Simulation summary

Compound; Symmetry; Functional; Remark; net spin moment [μB per atom]
monoclinic RuReO4; Pc; DFT-r2SCAN; -; 0.0
tetragonal CsZn4P3; P4/mmm; HSEsol; -; 0.0
monoclinic Eu2Os3B5; C2; DFT-PBE; -; 0.0
K3CrMn2P3; Pmmn; DFT-r2SCAN; -; 0.0
monoclinic sodium cobalt pyrophosphate; C2/c; DFT-HSE06; -; 0.0
K2Mn3S4; C222; DFT-PBE; -; 0.6
GdPt2Be; Pnma; DFT-r2SCAN; the magnetic order is undecided; 1.8
low kalsilite (KAlSiO4); -; DFT-PBE; -; 0.0